La2Si2O7 (amorphous), reaction Si-O + HBr → Si-Br + H-O of one molecule with one Si-O bond, a single Si–O bond of 1.61 Å picked for a low-lying TS, where the attacked Si has 4 O neighbours and the leaving O has 1 Si and 2 La, inclined at 97° and 113° to the bond, in the reacted structure
functional: r2SCAN+rVV10
remark: a learned potential made the glass; other bonds change too; the molecule splits at another bond first; the attacked bond doesn't fully break
separation between the Si under attack and the departing O: 1.70 Å
Si–Br distance (attacked atom to the molecule's Br): 2.77 Å
separation of the migrating hydrogen from the molecule-derived bromine: 2.97 Å
r(leaving O···transferred H): 0.98 Å

amorphous HfSiO4, reaction Si-O + HBr → Si-Br + H-O of one molecule with one Si-O bond, at one 1.6 Å bond picked for a low transition state and for a low product, with the attacked Si bonded to 4 O, and the leaving O to 2 Si at an angle of 130° to the bond, in the product
functional: r2SCAN+rVV10
remark: a learned potential made the glass; the attacked bond doesn't fully break
separation between the Si under attack and the departing O: 1.85 Å
Si–Br distance (attacked atom to the molecule's Br): 2.27 Å
separation of the migrating hydrogen from the molecule-derived bromine: 3.01 Å
r(leaving O···transferred H): 1.00 Å

amorphous Si4O5N2, reaction Si-O + HCl → Si-Cl + H-O of one molecule with one Si-O bond, at one 1.62 Å bond picked as typical, with the attacked Si bonded to 3 O and 1 N, and the leaving O to 2 Si at an angle of 124° to the bond, with the molecule beside it, before it reacts
functional: r2SCAN+rVV10
remark: a learned potential made the glass
separation between the Si under attack and the departing O: 1.60 Å
Si–Cl distance (attacked atom to the molecule's Cl): 3.38 Å
separation of the migrating hydrogen from the molecule-derived chlorine: 1.36 Å
r(leaving O···transferred H): 3.75 Å

amorphous Zn2SiO4, reaction Si-O + H2 → Si-H + H-O of one molecule with one Si-O bond, at one 1.6 Å bond picked for a low transition state, with the attacked Si bonded to 4 O, and the leaving O to 1 Si and 1 Zn at an angle of 109° to the bond, with the molecule beside it, before it reacts
functional: r2SCAN+rVV10
remark: a learned potential made the glass
separation between the Si under attack and the departing O: 1.60 Å
r(Si_attacked–H_mol) for the molecule's attacking atom: 3.48 Å
H(attacking)–H(transferred) distance: 0.78 Å
r(leaving O···transferred H): 1.81 Å

Si36O75H6 model of amorphous SiO2 with a 1:6 OH-to-Si ratio, reaction Si-O + HBr → Si-Br + H-O of one molecule with one Si-O bond, at the saddle point for breaking a typical 1.59 Å bond between the Si under attack (4 O neighbors) and the leaving O (2 Si neighbors, bond angle 172°)
functional: r2SCAN+rVV10
remark: the glass is a bond-switching model; the attacked bond doesn't fully break
separation between the Si under attack and the departing O: 1.80 Å
Si–Br distance (attacked atom to the molecule's Br): 2.66 Å
separation of the migrating hydrogen from the molecule-derived bromine: 3.06 Å
r(leaving O···transferred H): 0.99 Å

amorphous MgSiO3, reaction Si-O + H2 → Si-H + H-O of one molecule with one Si-O bond, at one 1.73 Å bond picked as typical, with the attacked Si bonded to 4 O, and the leaving O to 2 Si and 1 Mg at angles of 94° and 158° to the bond, with the molecule beside it, before it reacts
functional: r2SCAN+rVV10
remark: a learned potential made the glass
separation between the Si under attack and the departing O: 1.73 Å
r(Si_attacked–H_mol) for the molecule's attacking atom: 2.36 Å
H(attacking)–H(transferred) distance: 0.74 Å
r(leaving O···transferred H): 2.38 Å

a-SiO_x with x = 1.75 (simulation cell: Si40O70), reaction Si-O + HCl → Si-Cl + H-O of one molecule with one Si-O bond, at one 1.65 Å bond picked for a low transition state, with the attacked Si bonded to 3 O and 1 Si, and the leaving O to 2 Si at an angle of 135° to the bond, in the product
functional: r2SCAN+rVV10
remark: the glass is a bond-switching model
separation between the Si under attack and the departing O: 3.10 Å
Si–Cl distance (attacked atom to the molecule's Cl): 2.06 Å
separation of the migrating hydrogen from the molecule-derived chlorine: 3.22 Å
r(leaving O···transferred H): 0.97 Å